Computed values

Crystal  Symmetry  System  Functional  Result
ordered Ga0.5Al0.5O  R-3m  n-type carriers  HSE06 with spin–orbit coupling  Seebeck coefficient at 900 K (doping 1e+18 per cm³) 55 μV/K; Seebeck coefficient at 900 K (doping 1e+19 per cm³) 39 μV/K; Seebeck coefficient at 900 K (doping 1e+20 per cm³) -128 μV/K; Seebeck coefficient at 900 K (doping 1e+21 per cm³) -112 μV/K
Hg-1212 (Hg1212)  -  -  r2SCAN and HSE06  highest polar longitudinal frequency 671 cm-1
Ca11(CN2)2N6  P4_2/mnm  -  r2SCAN  strongest infrared line 2069 cm-1; strongest infrared line's intensity 5070 km/mol; total infrared intensity 21574 km/mol; highest polar longitudinal frequency 2085 cm-1
Ca2CoNbO6  P2_1/c  -  r2SCAN+U  mean phonon frequency (Ca) 208 cm-1; mean phonon frequency (Co) 333 cm-1; mean phonon frequency (Nb) 263 cm-1; mean phonon frequency (O) 444 cm-1
Ba2Cr3As2O2  I4/mmm  -  r2SCAN  rms displacement along one axis at 298 K (Ba) 0.083 Å; rms displacement along one axis at 298 K (Cr) 0.089 Å; rms displacement along one axis at 298 K (As) 0.092 Å; rms displacement along one axis at 298 K (O) 0.090 Å
L10 NbIr  -  -  PBEsol with spin–orbit coupling  phonon energy below which half of the resistivity at 77 K lies 11 meV
OsSbSe  P2_1/c  -  HSE06 with spin–orbit coupling  undoped conductivity over relaxation time (900 K) 0.00062 ×10¹⁸ per Ω m s
NiCoGaO4  P4_122  temp. 600 K  r2SCAN+U  lattice thermal conductivity 20 W/(m K); isotopically pure lattice thermal conductivity 20 W/(m K); lattice thermal conductivity in 100 nm grains 9.8 W/(m K); lattice thermal diffusivity 5.1 mm²/s; isochoric heat capacity 3.91 MJ/(m³ K); heat capacity weighted anharmonic linewidth percent of frequency 1.2